How well do first-principles methods describe ZrSiO4 (I41/amd)?

Lattice thermal conductivity at 300 K
- expt.: 0.05 W/(cm K), or 5 W/(m K) (thermal conductivity, zircon, ceramic)
- expt.: 6.1 W/(m K) (thermal conductivity, zircon, ceramic)
- expt.: 6 W/(m K) (thermal conductivity, zircon)
- expt.: 5.02 W/(m K) (thermal conductivity, zircon, ceramic, 298 K)
- calculated, Boltzmann equation in PET-MAD, on a structure that the potential relaxed and DFT didn't, by the Boltzmann equation in a learned potential: 23.35 W/(m K)